According to r²SCAN+D3(BJ)-ATM, LiZrPtGa (F-43m) has a relative permittivity ε_r (electronic contribution, averaged over directions) of 16.26, a static refractive index n(0) averaged over directions of 4.032 and a refractive index difference n_e − n_o of 0.000.

At the DFT-PBEsol level, Ga2GdIr2 (I4/mmm) ([001] axis strained by +2%, remaining dimensions unchanged) shows a magnetic moment of 1.4 μB/atom.

At the hybrid DFT (HSE06) level, magnesium polonide (MgPo) (F-43m) shows a theoretical bandgap of 1.8 eV.

According to DFT-PBEsol, Cu2LaLuO2Se2 (P4mm) has a Debye temperature from elastic wave velocities of 263.0 K.

According to AM05, CdMgSeTe2Zn (C2) has a CBM effective mass of 0.11 m0.

According to SevenNet-l3i5 (machine-learned potential), TiV4W (F-43m) has a mean atomic volume of 15 Å³ per atom.

At the DFT (r2SCAN) level, FH2Li3 (Immm) shows an E_form of -1.4 eV atom⁻¹.

At the DFT-PBEsol level, MgHg2ZnSe4 (R3m) (on the lattice of MgHg2ZnS4) shows a theoretical E_g^dir of 0.272 eV.